formula	symmetry	theory	result
La4Rh3	R-3m	DFT-r2SCAN	Bader volume averaged over La sites 23.6 Å3; Bader volume averaged over Rh sites 28.7 Å3
TiVMnCo	P4mm	DFT-r2SCAN	Bader volume averaged over Ti sites 9.6 Å3; Bader volume averaged over V sites 10.2 Å3; Bader volume averaged over Mn sites 14.7 Å3; Bader volume averaged over Co sites 15.2 Å3